Computed values

formula	space group	theory	result
Ag2K2SiS4	Fddd	DFT-HSE06	calculated minimum direct energy gap 3.32 eV; calculated fundamental gap including spin–orbit effects 3.31 eV
K2Zr3OF12	R-3m	DFT-r2SCAN	electron effective mass in the ab plane 42 m_0
BiZn2Zr5	I4/mcm	DFT-r2SCAN	zz component of the Zn electric-field-gradient tensor in its principal axis system 2.25 ×10²¹ V/m²; ηQ(Zn) 0.74; absolute value of eQV_zz/h at the zinc nucleus 6.63 MHz; Zn NQR frequency ν_NQR (highest line) 1.83 MHz; zz component of the Bi electric-field-gradient tensor in its principal axis system 11.9 ×10²¹ V/m²; ηQ(Bi) 0.00
NaPuVF6	P-31c	r2SCAN+U	E_form -3.5 eV/atom
Co9PrSi4	I4/mcm	DFT-r2SCAN	average partial charge on praseodymium by Bader partitioning 1.65 e; average partial charge on cobalt by Bader partitioning -0.23 e; average partial charge on silicon by Bader partitioning 0.11 e
Hf2ZrCo9	R-3m	DFT-r2SCAN	Co–Co nearest-neighbor distance 2.38 Å; dNN(Hf–Co) 2.76 Å; dNN(Zr–Co) 2.78 Å
AlLiRb2As2	Ibam	r2SCAN+rVV10	shear elastic modulus 16.4 GPa; Young's modulus E 40.8 GPa; negative ratio of transverse to axial strain 0.25; theoretical density 3.73 g/cm3; incompressibility K 26.6 GPa; A^U 1.1
C37H28O4	I-4	r2SCAN+rVV10	V/N 10 Å^3/atom
CsP4N7	Pnma	DFT-r2SCAN	avg. Bader vol. (Cs) 28.8 Å3; avg. Bader vol. (P) 3.4 Å3; avg. Bader vol. (N) 15.0 Å3
Pt4Cu3	R3	DFT-r2SCAN	avg. Bader vol. (Pt) 16.3 Å3; avg. Bader vol. (Cu) 10.5 Å3
Ga2Au4Cu3	C2/m	DFT-r2SCAN	E_form -0.1 eV/atom
CdSe2O5	C2/c	r2SCAN+SOC	SOC-induced valence-band spin splitting 0.00 meV; linear spin-splitting coefficient for holes 0.00 eV Å; spin splitting ΔCB 0.00 meV; coefficient α of the linear-in-k spin splitting in the conduction band 0.00 eV Å
Al9Ru2	P21/c	DFT-r2SCAN	dNN(Ru–Al) 2.46 Å
SnPd2Sc2	R-3m	DFT-r2SCAN	Sn 5p PDOS per atom integrated over occupied states 3.3; EF-referenced center of mass of the occupied Sn 5p partial DOS -3.08 eV
Ag3CuSr3	C2/m	DFT-r2SCAN	Fermi-level density of states 0.54 per eV per atom
CuBiBaTe3	P21/m	r2SCAN+rVV10	electron band mass 0.30 m_0